When Si2H6 adsorbed on Ir(111)-(2×2)-O with 0.25 ML O in fcc hollows (coverage 0.98 per nm², reacted: split into SiOH (with O from the surface, on Ir), 4 × H (on Ir) and SiH (on Ir and O), 4 Si-H and 1 Si-Si bonds opened) is calculated with RPBE, the shortest bond length between an Si atom of the adsorbate and an Ir atom of the surface is 2.38 Å.